Calculated properties

Compound, Symmetry, System, Theory, Ionization potential [eV]
Ge5As2Te8, No. 164, (0001) face, r²SCAN+D4, 4.4
sarcopside-type Fe3(PO4)2, -, (100) face, r²SCAN, 5.2
GaSiTe, No. 164, (0001) face, r²SCAN, 5.3
K2GeSe3, No. 2, (101) face, r²SCAN+rVV10, 4.9